Simulation summary

AlCuNiZr(11-20) surface [P-6m2, #187], 4.1 Å film by EAM (force field) => surface energy per unit area 1.5 J m⁻²
Mo2PtPd6 [C2/m], (001) surface, 11.6 Å film by PET-OMat-S (machine-learned potential) => surface energy per unit area 2.2 J m⁻²
Au4AgSn [C2/m], (100) surface, 9.6 Å film by DFT-r2SCAN => surface energy per unit area 0.7 J m⁻²
Hf2N4VZr(11-20) surface [R3m, #160], 7.9 Å film by DFT-HSE06 (remark: doubtful: it includes the strain energy of another functional's geometry) => surface energy per unit area 2.5 J m⁻²
Ge2Ni3(0001) surface [R-3m, #166], 12.2 Å film by DFT-r2SCAN => surface energy per unit area 1.4 J m⁻²
AsC2SnTa4(11-20) surface [P-6m2, #187], 4.9 Å film by PET-MAD-S 1.6 (machine-learned potential) => surface energy per unit area 2.3 J m⁻²
ThCr2Si2-type As2BaRh2(101) surface, 11.5 Å film by PET-MAD-S 1.6 (machine-learned potential) => surface energy per unit area 0.9 J m⁻²
TiNb2 [I4/mmm], (101) surface, 12.4 Å film by r²SCAN+SOC => surface energy per unit area 2.1 J m⁻²
Pd2CuAl [I4/mmm], (100) surface, 12.0 Å film by WC (remark: doubtful: it includes the strain energy of another functional's geometry) => surface energy per unit area 1.8 J m⁻²
NbSnY(100) surface [P4/nmm, #129], 6.2 Å film by MACE-MPA-0 (machine-learned potential) => surface energy per unit area 1.3 J m⁻²
CHfNTi(110) surface [P4/mmm, #123], 4.4 Å film by PET-OMat-S (machine-learned potential) => surface energy per unit area 1.5 J m⁻²
HgSSeZn(010) surface [Pm, #6], 6.0 Å film by r²SCAN+SOC (remark: doubtful: it includes the strain energy of another functional's geometry) => surface energy per unit area 0.3 J m⁻²
AlB2-type HfB2 [P6/mmm], (10-11) surface, 6.4 Å film by r²SCAN+SOC (remark: doubtful: it includes the strain energy of another functional's geometry) => surface energy per unit area 3.0 J m⁻²
Au2In2Pd3Sn(11-20) surface [R3m, #160], 4.4 Å film by DFT-HSE06 (remark: doubtful: it includes the strain energy of another functional's geometry) => surface energy per unit area 0.9 J m⁻²
Sc3Au2CuZn3 [P-62m], (10-10) surface, 6.1 Å film by PET-OMat-S (machine-learned potential) => surface energy per unit area 1.4 J m⁻²
AgInNi2(10-10) surface [P-3m1, #164], 14.6 Å film by PET-OMat-S (machine-learned potential) (remark: doubtful: the cells may differ in a second way, such as a distortion that only some of them made, so their differences needn't come from the stated change) => surface energy per unit area 1.1 J m⁻²
I6Rb2Ru(111) surface [Fm-3m, #225], 12.7 Å film by DFT-PBEsol => surface energy per unit area 0.1 J m⁻²
Sc5Sb4S [I4/mmm], (100) surface, 4.0 Å film by DFT-r2SCAN => surface energy per unit area 0.9 J m⁻²
CsSrBiBr6 [P312], (11-20) surface, 15.3 Å film by HISS (remark: doubtful: it includes the strain energy of another functional's geometry) => surface energy per unit area 0.2 J m⁻²
Ag8Y(110) surface [I4/mmm, #139], 12.4 Å film by PET-OMat-S (machine-learned potential) => surface energy per unit area 0.7 J m⁻²
Cu8Ge [I4/mmm], (100) surface, 7.6 Å film by PET-OMat-S (machine-learned potential) => surface energy per unit area 1.5 J m⁻²
Cd2HgO3 [R-3m], (10-10) surface, 5.9 Å film by DFT-r2SCAN => surface energy per unit area 0.8 J m⁻²
BaPb4Se5(010) surface [Immm, #71], 12.4 Å film by BEEF-vdW (remark: doubtful: it includes the strain energy of another functional's geometry) => surface energy per unit area 0.3 J m⁻²
As8Pd3Rh(0001) surface [R-3, #148], 6.9 Å film by DFT-r2SCAN (remark: doubtful: the cells may differ in a second way, such as a distortion that only some of them made, so their differences needn't come from the stated change) => surface energy per unit area 1.3 J m⁻²
Nb5Ta8(100) surface [P-1, #2], 15.7 Å film by DFT-r2SCAN => surface energy per unit area 2.6 J m⁻²
ZrAu3 [Pmmn], (100) surface, 7.2 Å film by MACE-MPA-0 (machine-learned potential) => surface energy per unit area 1.1 J m⁻²
CuGaV2(010) surface [P21/m, #11], 4.7 Å film by r²SCAN+rVV10 => surface energy per unit area 2.4 J m⁻²
ScTeY(100) surface [P4/nmm, #129], 12.6 Å film by DFT-HSE06 (remark: doubtful: it includes the strain energy of another functional's geometry) => surface energy per unit area 0.8 J m⁻²
WSnF5 [C2/c], (100) surface, 8.4 Å film by DFT-PBEsol => surface energy per unit area -0.1 J m⁻²
Hf2MoZn2(100) surface [Cmmm, #65], 7.3 Å film by DFT-PBEsol => surface energy per unit area 2.0 J m⁻²
Al5Co3Ru2(110) surface [P4/mmm, #123], 8.2 Å film by DFT-HSE06 (remark: doubtful: it includes the strain energy of another functional's geometry) => surface energy per unit area 2.5 J m⁻²
Fr2NaAsBr6 [Fm-3m], (110) surface, 7.8 Å film by r²SCAN+D3(BJ)+SOC (remark: doubtful: it includes the strain energy of another functional's geometry) => surface energy per unit area 0.2 J m⁻²